- HfZrCN (Cm), -1.6% uniaxial strain along [100]: vdW-DF-cx electronic density of states near the Fermi level (within about 0.4 eV) 0.227 states/eV per atom
- Ba2LaAg3O7 (Pmmm): r²SCAN electronic density of states near the Fermi level (within about 0.4 eV) 0.168 states/eV per atom
- SbVS4 (P-6m2), spins alternating (0001) planes: PBE+D3(BJ) electronic density of states near the Fermi level (within about 0.4 eV) 0.511 states/eV per atom, highest spin magnetic moment among all atomic sites 0.752 Bohr magnetons, energy relative to the ferromagnetically initialized configuration 8.53 meV per V atom
- WSTe (Pm), [010] axis strained uniaxially by -1%: r²SCAN electronic density of states near the Fermi level (within about 0.4 eV) 0.246 states/eV per atom
- Hf5NbN6 (P-3m1), +1% biaxial strain in (0001), no Poisson relaxation: WC electronic density of states near the Fermi level (within about 0.4 eV) 0.325 states/eV per atom
- TiMoSe2Te2 (Pm), at 1.5 GPa: PBE+D3(BJ) electronic density of states near the Fermi level (within about 0.4 eV) 0.632 states/eV per atom
- Hf3W3Zr2C4 (P3m1), +3.6% biaxial strain in the (0001) plane: DFT-LDA electronic density of states near the Fermi level (within about 0.4 eV) 0.709 states/eV per atom
- NaTl (P4/mmm), ordered variant in Pm-3m: GGA-PBE electronic density of states near the Fermi level (within about 0.4 eV) 0.518 states/eV per atom
- TiVO4 (P-421m), -3% strain along the [001] axis, no transverse cell relaxation: GGA-PBEsol electronic density of states near the Fermi level (within about 0.4 eV) 0.387 states/eV per atom, electron spin polarization in an energy window around EF 72.04 %, highest spin magnetic moment among all atomic sites 0.685 Bohr magnetons, axial stress under uniaxial loading (tensile positive) -15.01 GPa
- TaNb2WC2 (P3m1), P3m1 order with 10% unlike pairs: GGA-PBE electronic density of states near the Fermi level (within about 0.4 eV) 0.429 states/eV per atom, energy measured from that of the P3m1 ordering with an unlike-pair fraction of 40% 19.85 meV per atom
- TiZr2Al (R-3m): GGA-PBE electronic density of states near the Fermi level (within about 0.4 eV) 1.004 states/eV per atom, highest spin magnetic moment among all atomic sites 1.150 Bohr magnetons
- MoPt2Si3 (Pmc21), +1% (001) biaxial strain: GGA-PBEsol electronic density of states near the Fermi level (within about 0.4 eV) 0.212 states/eV per atom, energy difference ΔE with respect to the unstrained lattice 3.841 meV per atom, mean in-plane normal stress in the tension-positive convention 4.132 GPa
- Ta4C3Si (P63/mmc): r²SCAN electronic density of states near the Fermi level (within about 0.4 eV) 0.346 states/eV per atom
- CsErSe4 (P4/nbm), [001] axis strained uniaxially by -1.6%: GGA-PBEsol (remark: not the ground state) electronic density of states near the Fermi level (within about 0.4 eV) 0.906 states/eV per atom, electron spin polarization in an energy window around EF -77.97 %, highest spin magnetic moment among all atomic sites 2.648 Bohr magnetons, energy difference ΔE with respect to the unstrained lattice 1.144 meV per atom, axial stress under uniaxial loading (tensile positive) -0.909 GPa
- SbB3N4 (Pmm2), 1.5 GPa: WC electronic density of states near the Fermi level (within about 0.4 eV) 0.098 states/eV per atom
- MnFe2CoNi8 (Pmm2): WC electronic density of states near the Fermi level (within about 0.4 eV) 0.831 states/eV per atom, electron spin polarization in an energy window around EF -39.37 %, highest spin magnetic moment among all atomic sites 3.190 Bohr magnetons
- Ta5Nb2Ru7 (P4/mmm): revPBE electronic density of states near the Fermi level (within about 0.4 eV) 0.829 states/eV per atom
- NbW3S8 (P-6m2), -3% biaxial strain in (0001), no Poisson relaxation: PBE+D3(BJ) electronic density of states near the Fermi level (within about 0.4 eV) 0.194 states/eV per atom, energy difference ΔE with respect to the unstrained lattice 31.10 meV per atom, mean in-plane normal stress in the tension-positive convention -9.812 GPa
- WSn3Se3Te5 (P3m1): vdW-DF-C09 electronic density of states near the Fermi level (within about 0.4 eV) 0.521 states/eV per atom
- Si3C2Ge (P3m1), at 3 GPa: GFN1-xTB (tight binding) electronic density of states near the Fermi level (within about 0.4 eV) 0.279 states/eV per atom
- ordered Ta1.6Nb0.4C (C2/m), [100] axis strained uniaxially by +3%: GGA-PBEsol electronic density of states near the Fermi level (within about 0.4 eV) 0.343 states/eV per atom, energy difference ΔE with respect to the unstrained lattice 15.08 meV per atom, axial stress under uniaxial loading (tensile positive) 10.87 GPa
- Ta3W2Cr3N4 (P4mm), +2.4% (001) biaxial strain: GGA-PBE electronic density of states near the Fermi level (within about 0.4 eV) 0.430 states/eV per atom, energy difference ΔE with respect to the unstrained lattice 26.84 meV per atom, mean in-plane normal stress in the tension-positive convention 15.12 GPa
- Hf4AuCuAl6 (C2/m): GGA-PBEsol electronic density of states near the Fermi level (within about 0.4 eV) 0.642 states/eV per atom
- NbWMo2S8 (P3m1), +2% (0001) biaxial strain: optB88-vdW (remark: doubtful) electronic density of states near the Fermi level (within about 0.4 eV) 0.194 states/eV per atom